Formula & Case & Method & Remark & Infrared intensity (per cell, field normal to the surface) [km/mol] \\
\hline
clean 2×1-reconstructed Si(001) surface & band of the Si-C stretch of CH3 bonded to Si (mixed with the wag of SiH2 bonded to C and Ge; one mode per cell) at the reacting site after the step SiH3CH3(g) → SiH2CH3* + H* (at neighbouring atoms of two dimers in one row (bare Si and bare Ge)), cell area 2.4 nm² & rev-vdW-DF2 & not checked against measurements; the product may have lower forms & 7.6 \\
SiO₂(101) (α-cristobalite, 4.9 single silanols/nm²) & band of the O-H stretch of hydrogen-bonded OH bonded to Si (the lower in wavenumber of 2 such; one mode per cell) at the reacting site after the step O-H* + Hf(OMe)4 → O-Hf(OMe)3* + MeOH, cell area 1.6 nm² & r²SCAN+rVV10 & not checked against measurements; the product may have lower forms & 150 \\
hydroxylated m-HfO₂(001) with 7.6 bridging OH/nm² & band of the bend of OH bonded to two Hf (the 2nd highest in wavenumber of 3 such; 4 modes per cell) at the reacting site before the step O-H* + HfCl4 → O-HfCl3* + HCl, cell area 1.1 nm² & r²SCAN+rVV10 & not checked against measurements & 62 \\
β-Si3N4(0001) with 6.0 NH2 and 6.0 NH per nm² & band of the antisymmetric N-C stretch of CH3 bonded to N (mixed with the skeletal bend at Si bonded to two C and two N; one mode per cell) at the reacting site after the step N-H* + SiMe2(NMe2)2 → N-SiMe2(NMe2)* + HNMe2, 1.5 nm² cell & r²SCAN+rVV10 & not checked against measurements; the product may have lower forms & 3.9 \\
bare α-Al2O3(0001) & band of the Si-O stretch of O bonded to three Al and Si (mixed with the skeletal bend at Al bonded to six O; symmetric Al-O stretch of O bonded to three Al and Si; one mode per cell) at the reacting site after the step SiMe3(NMe2) → SiMe3* + NMe2*, 1.4 nm² cell & r²SCAN+rVV10 & not checked against measurements; the product may have lower forms; less sure, as it couples to atoms that were held & 150 \\